Computed values

orthorhombic (Pca2_1) ZrO2(001) ferroelectric capacitor with Mo(110) electrodes at zero bias, 8 cation planes thick, bcc Mo strained to fit the film, abrupt single-domain model, polarization counted from cubic fluorite, with 1/2 N added for each outermost cation at its top interface, polarized toward the top interface, at the interface that the polarization points toward by r2SCAN+rVV10 (remark: not checked against measurements; the film reconstructed here) → areal density of contacts from the film's Zr to the electrode's Mo 30.0 per nm², shortest length of contacts from the film's Zr to the electrode's Mo 2.83 Å, mean length of contacts from the film's Zr to the electrode's Mo 3.45 Å